{"compound": "tetragonal MoCu2Al", "space_group": "P4mm, tetragonal", "method": "HSE03", "density of electronic states g(E) within roughly 0.2 eV on either side of the Fermi level [states/eV per atom]": 0.353, "average electron speed at the Fermi level [10⁵ m/s]": 5.576}
{"compound": "hexagonal HfSi2 (hafnium disilicide)", "space_group": "P6422, hexagonal", "method": "SCAN", "density of electronic states g(E) within roughly 0.2 eV on either side of the Fermi level [states/eV per atom]": 0.338}
{"compound": "tetragonal ZrNiCuSi2", "space_group": "I-4m2, tetragonal", "method": "r2SCAN+rVV10", "density of electronic states g(E) within roughly 0.2 eV on either side of the Fermi level [states/eV per atom]": 0.259}
{"compound": "cubic LiPdIn2", "space_group": "Fm-3m, cubic", "method": "LDA (VWN)", "density of electronic states g(E) within roughly 0.2 eV on either side of the Fermi level [states/eV per atom]": 0.263, "average electron speed at the Fermi level [10⁵ m/s]": 10.44}
{"compound": "trigonal Ba2Au", "space_group": "P-3m1, trigonal", "system": "+1.5% shear, axes [11-20] and [0001]", "method": "r2SCAN+SOC", "density of electronic states g(E) within roughly 0.2 eV on either side of the Fermi level [states/eV per atom]": 0.830, "average electron speed at the Fermi level [10⁵ m/s]": 4.005, "elastic strain energy [meV/atom]": 0.126, "shear stress τ [GPa]": 0.056}
{"compound": "EuGe2-type barium silicide", "system": "ε_[0001] = -1.2%, uniaxial", "method": "r²SCAN", "density of electronic states g(E) within roughly 0.2 eV on either side of the Fermi level [states/eV per atom]": 0.305, "average electron speed at the Fermi level [10⁵ m/s]": 5.700, "elastic strain energy [meV/atom]": 1.039, "applied uniaxial stress (σ > 0 for tension) [GPa]": -0.848}
{"compound": "tetragonal Zn3Sc2Os", "space_group": "P4/mmm, tetragonal", "system": "lattice fixed to that of Mg3Sc2Os", "method": "vdW-DF3-opt1", "density of electronic states g(E) within roughly 0.2 eV on either side of the Fermi level [states/eV per atom]": 0.456}
{"compound": "hexagonal YTi3", "space_group": "P63/mmc, hexagonal", "method": "r²SCAN", "density of electronic states g(E) within roughly 0.2 eV on either side of the Fermi level [states/eV per atom]": 1.163}
{"compound": "tetragonal MoPtAl2", "space_group": "P4/mmm, tetragonal", "system": "biaxially strained by -3% in the (001) plane", "method": "GGA-PBEsol", "density of electronic states g(E) within roughly 0.2 eV on either side of the Fermi level [states/eV per atom]": 0.753, "average electron speed at the Fermi level [10⁵ m/s]": 3.084, "elastic strain energy [meV/atom]": 10.27, "direction-averaged in-plane stress σip (positive for tension) [GPa]": -4.322}
{"compound": "C54 titanium disilicide", "system": "ε_[100] = -1.2%, uniaxial", "method": "LDA", "density of electronic states g(E) within roughly 0.2 eV on either side of the Fermi level [states/eV per atom]": 0.377}
{"compound": "trigonal TiTa2CN2", "space_group": "P-3m1, trigonal", "method": "AM05", "density of electronic states g(E) within roughly 0.2 eV on either side of the Fermi level [states/eV per atom]": 0.413}
{"compound": "V2In", "space_group": "I4/mmm", "system": "on the lattice of V2Al", "method": "r²SCAN", "density of electronic states g(E) within roughly 0.2 eV on either side of the Fermi level [states/eV per atom]": 0.641, "average electron speed at the Fermi level [10⁵ m/s]": 3.705}
{"compound": "tetragonal TiRh4Zn2Mg", "space_group": "P4/mmm, tetragonal", "method": "r²SCAN", "density of electronic states g(E) within roughly 0.2 eV on either side of the Fermi level [states/eV per atom]": 0.353}
{"compound": "monoclinic ordered NbAs0.25P0.75", "space_group": "C2, monoclinic", "system": "biaxially strained by +1.5% in the (001) plane", "method": "r2SCAN+SOC", "density of electronic states g(E) within roughly 0.2 eV on either side of the Fermi level [states/eV per atom]": 0.119}
{"compound": "MgNb2Ni3", "space_group": "P4/mmm", "system": "+1.6% biaxial strain in the (001) plane", "method": "HSEsol", "density of electronic states g(E) within roughly 0.2 eV on either side of the Fermi level [states/eV per atom]": 0.521, "elastic strain energy [meV/atom]": 5.839, "direction-averaged in-plane stress σip (positive for tension) [GPa]": 4.250}
{"compound": "AgCuZn4", "space_group": "C2/m", "method": "LDA", "density of electronic states g(E) within roughly 0.2 eV on either side of the Fermi level [states/eV per atom]": 0.215}
{"compound": "monoclinic La2Fe2Al2C", "space_group": "C2/m, monoclinic", "system": "biaxially strained by -0.8% in the (001) plane", "method": "HSE", "density of electronic states g(E) within roughly 0.2 eV on either side of the Fermi level [states/eV per atom]": 0.319, "elastic strain energy [meV/atom]": 1.160, "direction-averaged in-plane stress σip (positive for tension) [GPa]": -1.307}
{"compound": "rhombohedral Zr2C (dizirconium carbide)", "space_group": "R-3m, rhombohedral", "method": "r2SCAN+D3(BJ)+SOC", "density of electronic states g(E) within roughly 0.2 eV on either side of the Fermi level [states/eV per atom]": 0.540, "average electron speed at the Fermi level [10⁵ m/s]": 3.964}
{"compound": "orthorhombic HfPtZn", "space_group": "Cmcm, orthorhombic", "method": "vdW-DF2", "density of electronic states g(E) within roughly 0.2 eV on either side of the Fermi level [states/eV per atom]": 0.455}
{"compound": "rhombohedral ScIr2Ga4", "space_group": "R-3m, rhombohedral", "method": "GGA-PBEsol", "density of electronic states g(E) within roughly 0.2 eV on either side of the Fermi level [states/eV per atom]": 0.458, "G_VRH [GPa]": 42.81, "E_VRH [GPa]": 117.5, "C11 [GPa]": 242.3, "C12 [GPa]": 149.9, "C13 [GPa]": 90.03}
{"compound": "cubic HfRuFe4", "space_group": "F-43m, cubic", "method": "GGA-PBEsol", "density of electronic states g(E) within roughly 0.2 eV on either side of the Fermi level [states/eV per atom]": 1.331, "spin polarisation of the electronic states near the Fermi level [%]": -21.34, "G_VRH [GPa]": 96.22, "E_VRH [GPa]": 243.9, "C11 [GPa]": 280.1, "C12 [GPa]": 122.1}
{"compound": "orthorhombic NbCoMo4", "space_group": "Cmm2, orthorhombic", "system": "biaxially strained by +1.6% in the (001) plane", "method": "MS0", "density of electronic states g(E) within roughly 0.2 eV on either side of the Fermi level [states/eV per atom]": 0.704}
{"compound": "trigonal Ti2TaS5Se", "space_group": "P3m1, trigonal", "system": "at p = 6 GPa", "method": "LDA", "density of electronic states g(E) within roughly 0.2 eV on either side of the Fermi level [states/eV per atom]": 0.356}
{"compound": "KAu2P2", "space_group": "I4/mmm", "method": "rVV10", "density of electronic states g(E) within roughly 0.2 eV on either side of the Fermi level [states/eV per atom]": 0.250}
{"compound": "monoclinic ordered Ni4Sn0.5Ge0.5", "space_group": "C2/m, monoclinic", "system": "lattice fixed to that of Pd8SnGe", "method": "r²SCAN", "density of electronic states g(E) within roughly 0.2 eV on either side of the Fermi level [states/eV per atom]": 1.035, "spin polarisation of the electronic states near the Fermi level [%]": -58.11, "largest atomic spin magnetic moment [μB]": 0.687}
{"compound": "1T-ZrTe2", "space_group": "P-3m1", "system": "+1.5% uniaxial strain along [1-100]", "method": "r2SCAN+rVV10", "density of electronic states g(E) within roughly 0.2 eV on either side of the Fermi level [states/eV per atom]": 0.210, "average electron speed at the Fermi level [10⁵ m/s]": 3.777}
{"compound": "tetragonal MgAg2SnSe4", "space_group": "P-42m, tetragonal", "system": "ε_[001] = +1.5%, uniaxial", "method": "LDA", "density of electronic states g(E) within roughly 0.2 eV on either side of the Fermi level [states/eV per atom]": 0.130}
{"compound": "4H-metallic silver", "system": "(0001) in-plane biaxial strain of +2%, no out-of-plane cell relaxation", "method": "MN12-SX", "density of electronic states g(E) within roughly 0.2 eV on either side of the Fermi level [states/eV per atom]": 0.248, "average electron speed at the Fermi level [10⁵ m/s]": 15.42}
{"compound": "Au5Ag", "space_group": "Cmmm", "system": "+1% uniaxial strain along [010], other dimensions held", "method": "r²SCAN", "density of electronic states g(E) within roughly 0.2 eV on either side of the Fermi level [states/eV per atom]": 0.266, "elastic strain energy [meV/atom]": 0.844, "applied uniaxial stress (σ > 0 for tension) [GPa]": 1.597}
{"compound": "tetragonal TaPt8", "space_group": "I4/mmm, tetragonal", "method": "HISS", "density of electronic states g(E) within roughly 0.2 eV on either side of the Fermi level [states/eV per atom]": 0.612}
{"compound": "hexagonal ZrCdCu", "space_group": "P-6m2, hexagonal", "method": "LDA", "density of electronic states g(E) within roughly 0.2 eV on either side of the Fermi level [states/eV per atom]": 0.529, "average electron speed at the Fermi level [10⁵ m/s]": 4.421}
{"compound": "orthorhombic LaMnSi2", "space_group": "Cmcm, orthorhombic", "method": "HSE12s", "density of electronic states g(E) within roughly 0.2 eV on either side of the Fermi level [states/eV per atom]": 0.288, "spin polarisation of the electronic states near the Fermi level [%]": -8.39, "largest atomic spin magnetic moment [μB]": 4.369, "experiment": "ordered moment = 2.07 μB (TbFeSi2 type, for Mn, neutron diffraction)"}